DFT results

DFT-r2SCAN gives a Ga atom (bonded to 4 O; 3.03 Å from the defect) at an O vacancy (charge 0; the missing O was bonded to 2 In and 1 Ga; nearest metals In at 1.9 Å, In at 1.9 Å, Ga at 3.0 Å, In at 3.1 Å and Ga at 3.5 Å) in amorphous InGaZnO4 (remark: such values missed their lab check; a learned potential made the glass) a ⁷¹Ga quadrupole coupling C_Q (eQV_zz/h) of 26.7 MHz and a η (EFG) of 0.46.
rev-vdW-DF2 predicts that the band of the C-C stretch of CH bonded to two C (mixed with the bend of CH bonded to two C; the 2nd highest in wavenumber of 4 such; one mode per cell) at the reacting site after the step O-H* + SiPh(OMe)3 → O-SiPh(OMe)2* + MeOH on a-SiO2 surface at a coverage of 4.1 OH/nm² (supercell cross-section 1.5 nm²) (remark: one small patch, and a learned potential made the glass; the product may have lower forms) has an avg. bond length (stretching bonds) of 1.399 angstrom.